DFT results

transition-state theory on rev-vdW-DF2//r2SCAN+rVV10 (no better than guessing on published processes) run on bare Si0.5Ge0.5(100), with buckled dimers (p(2×2)) versus amorphous SiO2 with 4.1 OH per nm², initial uptake of Ge2H6 with no inhibitor, precursor at 10 Pa (remark: this method missed its lab check on sticking probabilities; first steps on ideal surfaces, not a film's selectivity; one patch of a glass that a learned potential made; the limits are for a further step that takes 1 s or no time; the slab has a lower form; this approach missed its lab check on selectivity; uptake on bare SiGe may be too low) finished: lower bound of the base-10 logarithm of the relative uptake rate on bare SiGe versus SiO2 at 400 °C = 8.7, lower bound of the base-10 logarithm of the relative uptake rate on bare SiGe versus SiO2 at 500 °C = 6.2, lower bound of the base-10 logarithm of the relative uptake rate on bare SiGe versus SiO2 at 600 °C = 4.9, upper limit of log10(uptake rate on bare SiGe / uptake rate on SiO2) at 400 °C = 10.5, upper limit of log10(uptake rate on bare SiGe / uptake rate on SiO2) at 500 °C = 9.1, upper limit of log10(uptake rate on bare SiGe / uptake rate on SiO2) at 600 °C = 8.0